First-principles data

[r2SCAN] monoclinic Co3FeMn2Si6 [C2/m, #12]: polycrystalline shear wave velocity = 3.968 km s⁻¹, elastic-constant Debye temperature TD = 607.8 K
[SevenNet-l3i5 (machine-learned potential)] monoclinic Cr10CuMn [C2/m, #12]: polycrystalline shear wave velocity = 2.873 km s⁻¹, elastic-constant Debye temperature TD = 426.2 K
[PBEsol] tetragonal CrIr4Ru2Ti [P4/mmm, #123]: polycrystalline shear wave velocity = 3.416 km s⁻¹, elastic-constant Debye temperature TD = 473.4 K
[PBEsol] hexagonal O5SeTi6 [P-62m, #189]: polycrystalline shear wave velocity = 4.778 km s⁻¹, elastic-constant Debye temperature TD = 717.5 K
[PBEsol] tetragonal Al2B3Ga2P7 [I-4m2, #119]: polycrystalline shear wave velocity = 4.668 km s⁻¹, elastic-constant Debye temperature TD = 608.8 K
[PBEsol] tetragonal Cr3In2Mn [P4mm, #99] (remark: doubtful): polycrystalline shear wave velocity = 2.902 km s⁻¹, elastic-constant Debye temperature TD = 391.0 K
[PBEsol] KRbMg3GeP4 [P2]: polycrystalline shear wave velocity = 2.380 km s⁻¹, elastic-constant Debye temperature TD = 270.8 K
[rVV10] monoclinic AgBO2 (silver metaborate) [C2/c, #15]: polycrystalline shear wave velocity = 2.248 km s⁻¹, elastic-constant Debye temperature TD = 324.6 K
[PBEsol] Zn2HfSnO6 [P21/c]: polycrystalline shear wave velocity = 3.300 km s⁻¹, elastic-constant Debye temperature TD = 491.9 K
[PBEsol] Cd2GaPN4 [Pmn21]: polycrystalline shear wave velocity = 3.338 km s⁻¹, elastic-constant Debye temperature TD = 482.6 K
[PBEsol] TiCo4Cu3 [I4/mmm]: polycrystalline shear wave velocity = 2.977 km s⁻¹, elastic-constant Debye temperature TD = 443.0 K
[PET-OMat-S (machine-learned potential)] orthorhombic CoP4Ru3Y2 [C222, #21]: polycrystalline shear wave velocity = 3.490 km s⁻¹, elastic-constant Debye temperature TD = 466.0 K
[PBEsol] triclinic CdGaInS2Te2 [P1, #1]: polycrystalline shear wave velocity = 1.824 km s⁻¹, elastic-constant Debye temperature TD = 198.9 K
[PBEsol] monoclinic Ba2C4CaO12Sr [Pm, #6]: polycrystalline shear wave velocity = 2.565 km s⁻¹, elastic-constant Debye temperature TD = 356.6 K
[PET-OMat-S (machine-learned potential)] monoclinic C4HfTaW4 [P2/m, #10]: polycrystalline shear wave velocity = 2.578 km s⁻¹, elastic-constant Debye temperature TD = 373.4 K
[HSE06] monoclinic AgLaSe4Sr2 [P2/m, #10]: polycrystalline shear wave velocity = 2.059 km s⁻¹, elastic-constant Debye temperature TD = 223.3 K